Computed values

Crystal & Case & Functional & Remark & Isotropic ¹⁷⁷Hf hyperfine coupling a [MHz] & Axial ¹⁷⁷Hf hyperfine coupling b (A∥ = a + 2b) [MHz] \\
\hline
monoclinic HfO$_2$ & complex formed by a tantalum atom occupying a hafnium lattice site and an aluminum atom occupying a hafnium lattice site, charge -1, spin 1/2, about C1 symmetry, nucleus: Hf with 7 O at 2.04 to 2.27 Å, 3.45 Å from the atom with the most spin & HSE06 hybrid DFT & hardly checked against measurements for such a metal; the isotropic part lacks core polarization & 7.23 & 0.26 \\